Within DFT-r2SCAN, Cr2Ga2SeS5 (space group Cm) (spins ferromagnetic) (remark: doubtful: it includes the strain energy of another functional's geometry) is found to have a formation energy of -0.92 eV per atom.
Within MS-PBEl, MoNbV2C3 (space group R3m) (remark: doubtful: it includes the strain energy of another functional's geometry) is found to have a formation energy of -0.35 eV per atom.